compound; system; theory; remark; ionization potential [eV]
Bi2SSeTe; sheet; PBE; doubtful; 6.30
ordered WS1.5Se0.5; free-standing 2D crystal; PBEsol; -; 5.56